First-principles data

Zr4CN3 in No. 123; HISS; average DOS within approximately ±0.4 eV of the Fermi level: 0.234 states/eV per atom
NaO3 (sodium ozonide) in No. 44, (010) surface plane, 13.5 Å film; LDA; average DOS within approximately ±0.2 eV of the Fermi level: 0.343 states/eV per atom